Within SevenNet-0 (machine-learned potential), In$_2$Au$_3$AgY$_6$ (space group I4mm) is found to have a volume of 24.9 Å³/atom.

Within r2SCAN, AlB$_3$As$_4$ (space group R3m) (P = 16 GPa) is found to have a change in cell volume of -10.88 %.